Simulation summary

* La3RuCu (P-1): r²SCAN orbital-resolved DOS at E_F for La 5d (eV⁻¹ per La atom) 0.75, orbital-resolved DOS at E_F for La 4f (eV⁻¹ per La atom) 0.066, orbital-resolved DOS at E_F for Ru 4d (eV⁻¹ per Ru atom) 0.27, orbital-resolved DOS at E_F for Cu 3d (eV⁻¹ per Cu atom) 0.065
* Co5RhPt6 (Immm): r²SCAN orbital-resolved DOS at E_F for Co 3d (eV⁻¹ per Co atom) 0.56, orbital-resolved DOS at E_F for Rh 4d (eV⁻¹ per Rh atom) 0.64, orbital-resolved DOS at E_F for Pt 5d (eV⁻¹ per Pt atom) 0.27
* Cu3RuO6 (R-3): r2SCAN+U orbital-resolved DOS at E_F for Cu 3d (eV⁻¹ per Cu atom) 0.087, orbital-resolved DOS at E_F for Ru 4d (eV⁻¹ per Ru atom) 0.68, orbital-resolved DOS at E_F for O 2p (eV⁻¹ per O atom) 0.24
* HfCoAs2 (P4/nmm): r²SCAN orbital-resolved DOS at E_F for Hf 5d (eV⁻¹ per Hf atom) 0.31, orbital-resolved DOS at E_F for Co 3d (eV⁻¹ per Co atom) 0.40, orbital-resolved DOS at E_F for As 4s (eV⁻¹ per As atom) 0.029, orbital-resolved DOS at E_F for As 4p (eV⁻¹ per As atom) 0.19
* Y2NiRh3Ge4 (P-4m2): r²SCAN orbital-resolved DOS at E_F for Y 4d (eV⁻¹ per Y atom) 0.59, orbital-resolved DOS at E_F for Ni 3d (eV⁻¹ per Ni atom) 0.64, orbital-resolved DOS at E_F for Rh 4d (eV⁻¹ per Rh atom) 0.46, orbital-resolved DOS at E_F for Ge 4s (eV⁻¹ per Ge atom) 0.026, orbital-resolved DOS at E_F for Ge 4p (eV⁻¹ per Ge atom) 0.23
* Hf3Zr3RhBi2 (P-62m): r²SCAN orbital-resolved DOS at E_F for Hf 5d (eV⁻¹ per Hf atom) 0.69, orbital-resolved DOS at E_F for Zr 4d (eV⁻¹ per Zr atom) 0.82, orbital-resolved DOS at E_F for Rh 4d (eV⁻¹ per Rh atom) 0.33, orbital-resolved DOS at E_F for Bi 6s (eV⁻¹ per Bi atom) 0.006, orbital-resolved DOS at E_F for Bi 6p (eV⁻¹ per Bi atom) 0.043
* ScAuP2 (P4/nmm): r²SCAN orbital-resolved DOS at E_F for Sc 3d (eV⁻¹ per Sc atom) 0.22, orbital-resolved DOS at E_F for Au 5d (eV⁻¹ per Au atom) 0.097, orbital-resolved DOS at E_F for P 3p (eV⁻¹ per P atom) 0.40
* Zr2BeAs (P21/m): r²SCAN orbital-resolved DOS at E_F for Zr 4d (eV⁻¹ per Zr atom) 0.78, orbital-resolved DOS at E_F for As 4s (eV⁻¹ per As atom) 0.004, orbital-resolved DOS at E_F for As 4p (eV⁻¹ per As atom) 0.054
* Tb3Ir4Ge13 (Pm-3n): r²SCAN orbital-resolved DOS at E_F for Tb 5d (eV⁻¹ per Tb atom) 0.34, orbital-resolved DOS at E_F for Ir 5d (eV⁻¹ per Ir atom) 0.24, orbital-resolved DOS at E_F for Ge 4s (eV⁻¹ per Ge atom) 0.048, orbital-resolved DOS at E_F for Ge 4p (eV⁻¹ per Ge atom) 0.29
* ThPaNi2As2 (P-3m1): r²SCAN orbital-resolved DOS at E_F for As 4p (eV⁻¹ per As atom) 0.078
* NiAl (C2/m): r²SCAN orbital-resolved DOS at E_F for Ni 3d (eV⁻¹ per Ni atom) 0.44, orbital-resolved DOS at E_F for Al 3p (eV⁻¹ per Al atom) 0.20
* Sr2BiSb2 (Immm): r2SCAN+rVV10 orbital-resolved DOS at E_F for Sr 4d (eV⁻¹ per Sr atom) 0.20, orbital-resolved DOS at E_F for Bi 6s (eV⁻¹ per Bi atom) 0.033, orbital-resolved DOS at E_F for Bi 6p (eV⁻¹ per Bi atom) 0.53, orbital-resolved DOS at E_F for Sb 5s (eV⁻¹ per Sb atom) 0.052, orbital-resolved DOS at E_F for Sb 5p (eV⁻¹ per Sb atom) 0.47
* Rb2NaMgF6 (Fm-3m): r²SCAN orbital-resolved DOS at E_F for F 2p (eV⁻¹ per F atom) 1.61
* Cu12As4S13 (I-43m): r²SCAN orbital-resolved DOS at E_F for Cu 3d (eV⁻¹ per Cu atom) 0.69, orbital-resolved DOS at E_F for As 4s (eV⁻¹ per As atom) 0.010, orbital-resolved DOS at E_F for As 4p (eV⁻¹ per As atom) 0.13, orbital-resolved DOS at E_F for S 3p (eV⁻¹ per S atom) 0.59
* Co5NiPt6 (Immm): r²SCAN orbital-resolved DOS at E_F for Co 3d (eV⁻¹ per Co atom) 0.97, orbital-resolved DOS at E_F for Ni 3d (eV⁻¹ per Ni atom) 1.05, orbital-resolved DOS at E_F for Pt 5d (eV⁻¹ per Pt atom) 0.32
* SrMg3Ga (P2_1/m): r²SCAN orbital-resolved DOS at E_F for Sr 4d (eV⁻¹ per Sr atom) 0.78, orbital-resolved DOS at E_F for Ga 4s (eV⁻¹ per Ga atom) 0.025, orbital-resolved DOS at E_F for Ga 4p (eV⁻¹ per Ga atom) 0.68
* U2MnC3 (Immm): r²SCAN orbital-resolved DOS at E_F for U 6d (eV⁻¹ per U atom) 0.16, orbital-resolved DOS at E_F for U 5f (eV⁻¹ per U atom) 1.16, orbital-resolved DOS at E_F for Mn 3d (eV⁻¹ per Mn atom) 0.33, orbital-resolved DOS at E_F for C 2p (eV⁻¹ per C atom) 0.11
* Ba2ZnIn4Al3 (P-4m2): r²SCAN orbital-resolved DOS at E_F for Ba 5d (eV⁻¹ per Ba atom) 0.29, orbital-resolved DOS at E_F for Zn 3d (eV⁻¹ per Zn atom) 0.008, orbital-resolved DOS at E_F for In 5s (eV⁻¹ per In atom) 0.051, orbital-resolved DOS at E_F for In 5p (eV⁻¹ per In atom) 0.30, orbital-resolved DOS at E_F for Al 3p (eV⁻¹ per Al atom) 0.24
* Ca2LaPd (Pnma): r²SCAN orbital-resolved DOS at E_F for Ca 3d (eV⁻¹ per Ca atom) 0.51, orbital-resolved DOS at E_F for La 5d (eV⁻¹ per La atom) 1.79, orbital-resolved DOS at E_F for La 4f (eV⁻¹ per La atom) 0.098, orbital-resolved DOS at E_F for Pd 4d (eV⁻¹ per Pd atom) 0.11
* VRu3 (Pmm2): r²SCAN orbital-resolved DOS at E_F for V 3d (eV⁻¹ per V atom) 1.07, orbital-resolved DOS at E_F for Ru 4d (eV⁻¹ per Ru atom) 0.70
* BaY2Mg3 (P4/mmm): r²SCAN orbital-resolved DOS at E_F for Ba 5d (eV⁻¹ per Ba atom) 1.15, orbital-resolved DOS at E_F for Y 4d (eV⁻¹ per Y atom) 1.50
* Nb8Fe2PdSb4 (I-42m): r²SCAN orbital-resolved DOS at E_F for Nb 4d (eV⁻¹ per Nb atom) 0.50, orbital-resolved DOS at E_F for Fe 3d (eV⁻¹ per Fe atom) 0.65, orbital-resolved DOS at E_F for Pd 4d (eV⁻¹ per Pd atom) 0.073, orbital-resolved DOS at E_F for Sb 5s (eV⁻¹ per Sb atom) 0.005, orbital-resolved DOS at E_F for Sb 5p (eV⁻¹ per Sb atom) 0.054
* Ag4Zn (C2/m): r²SCAN orbital-resolved DOS at E_F for Ag 4d (eV⁻¹ per Ag atom) 0.037, orbital-resolved DOS at E_F for Zn 3d (eV⁻¹ per Zn atom) 0.005
* La6MgZn2 (Immm): r²SCAN orbital-resolved DOS at E_F for La 5d (eV⁻¹ per La atom) 1.40, orbital-resolved DOS at E_F for La 4f (eV⁻¹ per La atom) 0.14, orbital-resolved DOS at E_F for Zn 3d (eV⁻¹ per Zn atom) 0.018
* Sr6Bi2PSe (P2_1/c): r2SCAN+rVV10 orbital-resolved DOS at E_F for Sr 4d (eV⁻¹ per Sr atom) 0.31, orbital-resolved DOS at E_F for Bi 6s (eV⁻¹ per Bi atom) 0.013, orbital-resolved DOS at E_F for Bi 6p (eV⁻¹ per Bi atom) 0.088, orbital-resolved DOS at E_F for P 3p (eV⁻¹ per P atom) 0.031, orbital-resolved DOS at E_F for Se 4p (eV⁻¹ per Se atom) 0.019
* Ba2AsSe4 (P21/m): r2SCAN+rVV10 orbital-resolved DOS at E_F for Ba 5d (eV⁻¹ per Ba atom) 0.079, orbital-resolved DOS at E_F for As 4s (eV⁻¹ per As atom) 0.32, orbital-resolved DOS at E_F for As 4p (eV⁻¹ per As atom) 0.18, orbital-resolved DOS at E_F for Se 4p (eV⁻¹ per Se atom) 0.43
* Zr2CoZn3 (R-3m): r²SCAN orbital-resolved DOS at E_F for Zr 4d (eV⁻¹ per Zr atom) 0.74, orbital-resolved DOS at E_F for Co 3d (eV⁻¹ per Co atom) 0.45, orbital-resolved DOS at E_F for Zn 3d (eV⁻¹ per Zn atom) 0.012
* Au3Zn5 (Cmmm): r²SCAN orbital-resolved DOS at E_F for Au 5d (eV⁻¹ per Au atom) 0.051, orbital-resolved DOS at E_F for Zn 3d (eV⁻¹ per Zn atom) 0.006
* Ti4NbRu (C2/m): r²SCAN orbital-resolved DOS at E_F for Ti 3d (eV⁻¹ per Ti atom) 1.16, orbital-resolved DOS at E_F for Nb 4d (eV⁻¹ per Nb atom) 0.86, orbital-resolved DOS at E_F for Ru 4d (eV⁻¹ per Ru atom) 0.20
* Mn2GaC (R3m): r²SCAN orbital-resolved DOS at E_F for Mn 3d (eV⁻¹ per Mn atom) 0.68, orbital-resolved DOS at E_F for Ga 4s (eV⁻¹ per Ga atom) 0.020, orbital-resolved DOS at E_F for Ga 4p (eV⁻¹ per Ga atom) 0.12, orbital-resolved DOS at E_F for C 2p (eV⁻¹ per C atom) 0.050
* La2RhIn (Pnma): r²SCAN orbital-resolved DOS at E_F for La 5d (eV⁻¹ per La atom) 0.95, orbital-resolved DOS at E_F for La 4f (eV⁻¹ per La atom) 0.10, orbital-resolved DOS at E_F for Rh 4d (eV⁻¹ per Rh atom) 0.25, orbital-resolved DOS at E_F for In 5s (eV⁻¹ per In atom) 0.027, orbital-resolved DOS at E_F for In 5p (eV⁻¹ per In atom) 0.60
* Mn2CuZn12 (Pmmm): r²SCAN orbital-resolved DOS at E_F for Mn 3d (eV⁻¹ per Mn atom) 0.56, orbital-resolved DOS at E_F for Cu 3d (eV⁻¹ per Cu atom) 0.070, orbital-resolved DOS at E_F for Zn 3d (eV⁻¹ per Zn atom) 0.007